[DFT (r2SCAN)] monoclinic ordered Mg₀.₅Cd₀.₅Sn₂O₃ (#6) (remark: doubtful: the gap is so narrow that the bands may be inverted): hole conductivity effective mass (directional harmonic mean) = 1.280 m₀
[DFT (PBEsol)] InTlF6 (R-3), on the lattice of BiTlF6 (remark: doubtful: it relaxed to a cell whose proportions differ from the given one's by over 8%): hole conductivity effective mass (directional harmonic mean) = 1.377 m₀, Hill-averaged shear modulus G_H = 18.14 GPa, Young's modulus E in the Hill approximation = 35.18 GPa, elastic stiffness constant C11 = 27.29 GPa, elastic stiffness constant C12 = -10.20 GPa
[DFT (PBEsol)] rhombohedral PbCd₃SeTe₃ (#160): hole conductivity effective mass (directional harmonic mean) = 1.370 m₀
[vdW-DF-C09] rhombohedral Na₄CuCl₅ (#160): hole conductivity effective mass (directional harmonic mean) = 2.073 m₀
[DFT (PBEsol)] tetragonal ordered BeSn₀.₅Si₀.₅P₂ (#82): hole conductivity effective mass (directional harmonic mean) = 0.258 m₀
[DFT (PBEsol)] MgGeP2 (I-42d), +3% biaxial strain in the (001) plane: hole conductivity effective mass (directional harmonic mean) = 0.256 m₀, optical transition energy (median) = 4.017 eV, total energy per atom referenced to zero strain = 8.070 meV/atom, average in-plane normal stress (+ tensile, − compressive) = 1.930 GPa
[DFT (PBEsol)] monoclinic ordered Sc₀.₇₅In₀.₂₅N (#15), ε_biax = -1.5% in the (001) plane: hole conductivity effective mass (directional harmonic mean) = 0.597 m₀, total energy per atom referenced to zero strain = 7.948 meV/atom, average in-plane normal stress (+ tensile, − compressive) = -7.269 GPa
[rev-vdW-DF2] RbAu2PSe4 (I222), +1.5% biaxial strain in the (001) plane: hole conductivity effective mass (directional harmonic mean) = 0.770 m₀
[DFT (PBEsol)] Sc2TiVO6 (R3) (remark: not the ground state; doubtful: the gap is so narrow that the bands may be inverted): hole conductivity effective mass (directional harmonic mean) = 2.424 m₀
[DFT (PBEsol)] hexagonal calcia (#194): hole conductivity effective mass (directional harmonic mean) = 0.786 m₀, optical transition energy (median) = 8.418 eV
[DFT (r2SCAN)] tetragonal zinc selenate (#88) (remark: doubtful): hole conductivity effective mass (directional harmonic mean) = 2.433 m₀
[r2SCAN+D4] triclinic C₂H₇N₃O₂ (#2), under 2 GPa (remark: doubtful): hole conductivity effective mass (directional harmonic mean) = 2.975 m₀